Computed values

r2SCAN run on CsIr2Si2 (cesium iridium silicide) in I4/mmm finished: heat of formation = -0.50 eV atom⁻¹
r2SCAN+rVV10 run on Ag6Be3Sn2MoTe11Br in Cm finished: heat of formation = -0.12 eV atom⁻¹
r2SCAN run on NdFeB4 (neodymium iron boride) in Pbam finished: heat of formation = -0.45 eV atom⁻¹
r2SCAN run on CuAu8In7Se16 (copper gold indium selenide) in P2 finished: heat of formation = -0.39 eV atom⁻¹
HSEsol run on Cs12Ag5Bi6InBr36 in C2/m finished: heat of formation = -1.25 eV atom⁻¹
r2SCAN run on GaTiTe2 (gallium titanium telluride) in P63/mmc finished: heat of formation = -0.49 eV atom⁻¹
r2SCAN+rVV10 run on Ba2HfSe4 (barium hafnium selenide) in Cmce finished: heat of formation = -2.04 eV atom⁻¹
PBEsol run on Co21Zn2C6 (cobalt zinc carbide) in Fm-3m finished: heat of formation = 0.03 eV atom⁻¹